Calculated properties

Crystal	Space group	Case	Theory	Remark	Result
(111) face of TiN with NH filling all positions of the missing next nitrogen layer	-	surface N atom (bonded to 3 Ti, and to Mg of the adsorbate; level with the adsorbate-free surface's top heavy atom) beside the adsorbed product of the step N-H* + MgCp2 → N-Mg(C5H5)* + CpH, coverage 1.08 per nm²	PBEsol ΔSCF on r2SCAN+rVV10 geometries	its lab check passed, but had no case like this; an idealized termination; the product may have lower forms	BE(N 1s) relative to the Fermi edge with single-line experimental calibration 395.95 eV; ΔBE(N 1s) vs. the substrate peak -1.48 eV
baddeleyite-type HfO₂	-	yttrium-vacancy pair (YHf–VO), charge +1, on the O site with 3 Hf at 2.04 to 2.14 Å	r²SCAN	such values missed their lab check	oxygen 1s initial-state chemical shift in binding energy, referenced to the perfect lattice, for the atom with the 2nd highest value among 3 distinct kinds lying 3.1 Å from the centre of the defect 0.26 eV; O 1s binding energy shift from the defect-free crystal in the initial-state approximation, for one atom 3.1 Å from the defect centre (highest value of 3 site types at this distance) 0.44 eV; initial-state O 1s core-level binding-energy shift relative to the perfect crystal (single atom 3.2 Å from the defect center, lower value of the 2 inequivalent sites at that distance) 0.02 eV; O 1s BE shift vs. defect-free bulk in the initial-state approximation (single atom 3.2 Å from the defect centre, higher-valued of 2 environments at this distance) 0.78 eV; O 1s initial-state CLS (binding-energy scale, perfect-crystal reference) of one atom at a distance of 3.3 Å from the defect centre 0.22 eV; O 1s initial-state CLS (binding-energy scale, perfect-crystal reference) of one atom at a distance of 4.1 Å from the defect centre 0.21 eV
gas-phase conversion of InCl₂I to InClI₂ via protonolysis by HI with release of HCl	-	-	r2SCAN-D4//ωB97X-D3(BJ)	-	ΔrH(298 K) -28.6 kJ/mol
clean monoclinic ZrO₂(-111) slab	-	C atom (bonded to 3 H and Si; one of 3 alike) of intact adsorbed SiHMe3, coverage 0.75 per nm²	r2SCAN ΔSCF on r2SCAN+rVV10 geometries	not checked against measurements; at best metastable, as a reacted form is lower	core-level C 1s binding-energy shift (relative to C bonded to 3 H and Si in gaseous SiHMe3) -0.24 eV; initial-state part of the C 1s shift (relative to C bonded to 3 H and Si in gaseous SiHMe3) 0.78 eV; final-state (screening) part of the C 1s shift (relative to C bonded to 3 H and Si in gaseous SiHMe3) -1.02 eV
Fe(110) slab with an adatom	-	added Fe atom (originally bonded to 4 Fe) carrying 2 CH3COO, 1.44 nm² cell	r2SCAN+rVV10	a state may be metastable	atomic charge of Fe from Bader analysis 0.71 e; summed ligand Bader charge -1.51 e; outward relaxation of the Fe atom 0.13 Å; bond length from the Fe atom to its nearest bonded surface atom 2.41 Å; number of remaining Fe–surface bonds 4
α-Al₂O₃	#167	calcium-silicon pair (CaAl–SiAl), charge -1, spin 1/2, about C1 symmetry, nucleus: Si with 3 O at 1.67 to 1.75 Å, part of the defect and with the most spin	HSE06	this charge is never the stable one; the isotropic part lacks core polarization	²⁹Si principal hyperfine coupling constant (smallest in magnitude) -2447 MHz; intermediate-magnitude principal value of the ²⁹Si hyperfine tensor -2449 MHz; ²⁹Si principal hyperfine coupling constant of largest magnitude -2592 MHz
GaN(10-10), with one NH2 on each top Ga and one H on each top N	-	reaction N-Ga(NMe2)2* + NH3 → N-Ga(NH2)(NMe2)* + HNMe2 (co-reactant's ligand exchange; following N-H* + Ga(NMe2)3 → N-Ga(NMe2)2* + HNMe2; the grafted Ga is bonded to one NH and one NH2 of the surface), 0.99 nm² cell	r2SCAN+rVV10	this method missed its lab check on barriers; a higher saddle may lie on the way; the path ends above the lowest product, and the step's own rise may be far lower	overall barrier Eb (biggest climb from any state to a downstream state, up to and including desorption) 1.51 eV
amorphous oxide with a metal composition of In:Ga:Zn = 4:1:1	-	O atom (bonded to 2 In and 1 Zn; 2.99 Å from the defect) at an O vacancy (charge +2; the missing O was bonded to 2 In and 1 Ga; nearest metals In at 2.0 Å, Ga at 2.1 Å, In at 2.7 Å, Zn at 3.1 Å and Ga at 3.1 Å)	HSE06 on r2SCAN geometries	such values missed their lab check; a learned potential made the glass	¹⁷O NMR quadrupolar coupling parameter C_Q 4.17 MHz
hydrogen adatom on molybdenum (211)	-	-	transition-state theory on r2SCAN+rVV10	this method missed its lab check on barriers; the slab's magnetism may be an artefact	per-path rate constant for hopping in the direction with the second-lowest barrier at 25 °C 170000 s⁻¹; per-path rate constant for hopping in the direction with the second-lowest barrier at 100 °C 6.3e+06 s⁻¹; per-path rate constant for hopping in the direction with the second-lowest barrier at 250 °C 4e+08 s⁻¹; per-path rate constant for hopping in the direction with the second-lowest barrier at 400 °C 4.1e+09 s⁻¹
SiCl₄* ⟶ SiCl₃* + Cl* on a 5.1 nm⁻² F-precovered, Si-terminated IrSi(011) surface (b < a < c)	-	1.57 nm² cell	rev-vdW-DF2	the barrier may be too high, as the path starts above the reactants' lowest state; the surface itself rearranges; the layer rearranges into a higher form than its reference, and a lower one may exist	r(Cl···Si) of the scissile bond in the transition structure 2.27 Å; imaginary frequency of the transition state (magnitude, rigid slab) 126 cm^-1; Bader charge on the adsorbate in the transition state (net) -0.06 e; ZPE(TS) − ZPE(reactant state) -0.02 eV
amorphous In-Ga-Zn oxide (In:Ga:Zn = 2:3:1)	-	Ga atom (with a share of the trapped electrons; neighbours O at 1.87, 1.87 and 1.89 Å; nearest metal Ga at 2.64 Å; 1.59 Å from the defect) at an O vacancy (charge 0; the missing O was bonded to 1 In and 2 Ga; nearest metals Ga at 1.6 Å, Ga at 1.6 Å, In at 2.3 Å, Ga at 3.5 Å and Ga at 3.8 Å)	LAK ΔSCF on r2SCAN geometries	not checked against measurements; a learned potential made the glass	Ga 2p XPS binding energy shift vs. the mean over Ga atoms in the defect-free film -0.39 eV
C in-diffusion at MnP-type RhSi(011) terminated by Si	-	axes b < a < c, 1.3 C atoms/nm², from its most stable site up to 2.15 Å deep to that 2.15 to 4.3 Å deep	r2SCAN+rVV10 on rescaled rev-vdW-DF2 geometries	not checked against measurements	zero-point-exclusive overall barrier height 1.31 eV
triclinic Ge₄Se₃S	#2	interstitial molybdenum atom (Moᵢ), an ordered alloy, with the pure elements as reservoirs	HSE06	a lower state may be missing; a hybrid suits this metal reservoir poorly; not checked against measurements	formation energy with the Fermi level at midgap 2.23 eV; lowest-formation-energy charge state at midgap 0.00 e; defect formation energy ΔHD,q (q = +3, EF = EV) 0.41 eV; defect formation energy ΔHD,q (q = +2, EF = EV) 0.95 eV; defect formation energy ΔHD,q (q = 0, EF = EV) 2.23 eV; defect formation energy ΔHD,q (q = -2, EF = EV) 4.48 eV
amorphous Ga-Zn-O with Ga:Zn = 2:1	-	Ga atom (bonded to 4 O; to 5 O without the defect; 2.22 Å from the defect) at an O vacancy (charge 0; the missing O was bonded to 2 Ga and 2 Zn; nearest metals Zn at 2.1 Å, Ga at 2.2 Å, Ga at 2.2 Å, Zn at 2.3 Å and Ga at 3.5 Å)	LAK on r2SCAN geometries	such values missed their lab check; a learned potential made the glass	quadrupole interaction constant C_Q of the ⁷¹Ga nucleus -18.6 MHz
amorphous oxide with a metal composition of In:Ga:Zn = 1:3:6	-	O atom (of a hydroxyl; neighbours Zn at 1.96 Å (which has 4 O), Zn at 2.00 Å (4 O), Zn at 2.21 Å (4 O); H at 0.979 Å; 0.98 Å from the defect) at interstitial H (charge +1; as a hydroxyl; nearest metals Zn at 2.4 Å, Zn at 2.4 Å, Zn at 2.6 Å, Ga at 2.8 Å and Zn at 2.8 Å)	LAK with a full core hole on r2SCAN geometries	such values missed their lab check; a learned potential made the glass; includes a lasting rearrangement of the glass	oxygen K-edge absorption threshold shift ΔE relative to the same atom in the absence of the defect 2.33 eV; E_centroid(with defect) − E_centroid(without defect) for the same atom's O K-edge absorption 0.64 eV
clean (100)-oriented tungsten surface	-	one impact of a neutral 25 eV He atom, incident along the normal, on a line that passes 1.63 Å from W at the top and 1.06 Å from W 1.5 Å below the top, slab at 0 K, depths below the host's highest atom, negative above it	r2SCAN molecular dynamics	one trajectory, not a mean	shortest projectile–atom distance in the 0.4 fs snapshot 3.52 Å; shortest projectile–atom distance in the 2.3 fs snapshot 2.96 Å; shortest projectile–atom distance in the 4.1 fs snapshot 2.45 Å; shortest projectile–atom distance in the 6 fs snapshot 2.01 Å; shortest projectile–atom distance in the 8 fs snapshot 1.71 Å; shortest projectile–atom distance in the 10 fs snapshot 1.66 Å